{"compound": "MgO", "space_group": "Fm-3m", "system": "(001) surface, 10.5 Å film", "method": "PW91", "electron affinity χ [eV]": 1.7, "observed": "MgO (Fm-3m): electron affinity = 0.85 eV"}
{"compound": "SnGeO4", "space_group": "Cmmm", "system": "(010) surface, 6.6 Å film", "method": "PBEsol", "surface formation energy [J m⁻²]": 1.0}
{"compound": "HfSnO4", "space_group": "Cmmm", "system": "(010) surface, 10.2 Å film", "method": "PBE", "electron affinity χ [eV]": 5.8}
{"compound": "M'-YTaO4", "space_group": "P2/c", "system": "(010) surface, 5.4 Å film", "method": "LDA", "ionization potential (IP) [eV]": 7.8}
{"compound": "SiO2", "system": "(010)-oriented film, approximately 9 Å thick, with S on the outermost O sites", "method": "LDA", "calculated Eg^dir [eV]": 0.905}
{"compound": "cubic Na3Bi (110)", "system": "8.1 Å thin film", "method": "LDA", "remark": "doubtful: it includes the strain energy of another functional's geometry", "surface formation energy [J m⁻²]": 0.5}
{"compound": "YLuZn17", "space_group": "R3m, no. 160", "method": "r2SCAN", "ρ [g/cm³]": 7.825, "average nearest-neighbor distance [Å]": 2.589, "lattice parameter a [Å]": 8.842, "length of lattice vector c [Å]": 12.93, "average bond length from Y to its 19 closest atoms [Å]": 3.234, "average bond length from Lu to its 19 closest atoms [Å]": 3.229}
{"compound": "MnBi2S2Te2", "space_group": "R3m, no. 160", "method": "rev-vdW-DF2", "max. atomic spin moment ms [μ_B]": 4.186}
{"compound": "BaNa9", "space_group": "P-6m2, no. 187", "method": "PBE", "volume [Å³/atom]": 40}
{"compound": "C", "system": "substitutional O impurity (OC) in a sheet, 1 out of 32", "method": "PBE", "lattice parameter a [Å]": 2.466, "distance between the outermost atomic planes [Å]": 0.000, "average of the 3 shortest interatomic distances from the doping site [Å]": 1.488, "per-atom area change ΔA/A0 [%]": 0.017}
{"compound": "Zr3N4", "space_group": "I41/amd", "system": "neutral N vacancy, 28-atom cell, N-rich", "method": "r2SCAN", "defect formation enthalpy ΔHf [eV]": 3.7}
{"compound": "Hf2ZrTiNb2N6", "space_group": "C2", "method": "PBEsol", "formation energy per atom [eV per atom]": -1.7}
{"compound": "IrPdGe", "space_group": "P4/nmm, no. 129", "method": "RPBE", "remark": "doubtful: the average over energy may be far from the value at the Fermi level itself, and can even change the other way", "electronic density of states near the Fermi level (within about 0.4 eV) [states/eV per atom]": 0.674}
{"compound": "Cu (311)", "system": "8.5 Å thin film", "method": "LDA", "average nearest-neighbor distance [Å]": 2.428, "distance between the top and bottom atomic planes of the slab [Å]": 7.234, "separation of the closest pair of atoms [Å]": 2.410}
{"compound": "ordered Mg2Si0.5Ge0.5", "space_group": "R-3m, no. 166", "system": "neutral Ge-on-Si antisite defect (GeSi), +1.6% equibiaxial strain in (0001) ∥ cubic {111}, supercell size: 24 atoms", "method": "HSE06", "calculated largest spacing between adjacent energy levels near the Fermi level [eV]": 0.410, "calculated gap between the highest occupied and lowest unoccupied levels [eV]": 0.410}
{"compound": "In2AlPAs2", "space_group": "Pm, no. 6", "method": "PBEsol", "CBM effective mass [m0]": 0.04}
{"compound": "WMoS4", "space_group": "C2/m", "system": "sheet, 1 layer", "method": "PBE+D3(BJ)", "electron affinity χ [eV]": 4.0}
{"compound": "Ge11Si", "space_group": "P1, no. 1", "system": "substitutional Sb impurity at the Ge site (SbGe) (site 3 of 11), 1 out of 22", "method": "PBEsol", "lattice parameter a [Å]": 4.073, "b-axis lattice constant [Å]": 7.010, "length of lattice vector c [Å]": 10.65, "average of the 4 shortest interatomic distances from the doping site [Å]": 2.643, "change in cell volume per atom [%]": 3.608}
{"compound": "TiSnO4 (010)", "space_group": "Cmmm, no. 65", "system": "10.1 Å thin film", "method": "LDA", "ionization potential (IP) [eV]": 7.5}
{"compound": "FeGa3", "space_group": "P42/mnm", "system": "(001) surface, 16.4 Å film", "method": "AM05", "remark": "doubtful", "vacuum work function [eV]": 4.3}
{"compound": "rutile CrO2", "system": "substitutional Al impurity at the Cr site (AlCr), 1 out of 8", "method": "LDA", "electronic density of states near the Fermi level (within about 0.4 eV) [states/eV per atom]": 0.389, "spin polarization near the Fermi level [%]": 99.47, "total spin magnetic moment of the cell [μ_B]": 13, "max. atomic spin moment ms [μ_B]": 2.145}
{"compound": "ordered ZnSe0.25Te0.75", "space_group": "R3m, no. 160", "method": "PBE", "lattice parameter a [Å]": 4.287, "length of lattice vector c [Å]": 41.92}
{"compound": "TiSiO4", "space_group": "C2, no. 5", "method": "r²SCANh", "calculated largest spacing between adjacent energy levels near the Fermi level [eV]": 5.222, "calculated gap between the highest occupied and lowest unoccupied levels [eV]": 5.222}
{"compound": "CdZnTe2", "space_group": "Pmn21", "method": "PET-MAD-S 1.6+D3(BJ) (machine-learned potential)", "formation energy per atom [eV per atom]": -0.5}